Simulation summary

Within G0W0 from r2SCAN + r2SCAN relaxation energies, Sn on Si's site in HfSiO4 (I41/amd) (remark: the host's gap may be too narrow; not converged with the cell's size; not checked against measurements) is found to have a (-2/0) charge transition level above the VBM of 5.83 eV.

Within r2SCAN+rVV10, iPrOH adsorbed on amorphous SiO2 with 4.1 F per nm² (coverage 0.69 per nm², intact) (remark: one small patch, and a learned potential made the glass; the surface is metastable, as it has a lower form) is found to have a minimum nonbonded H(ads)···F(surf) distance of 2.12 Å.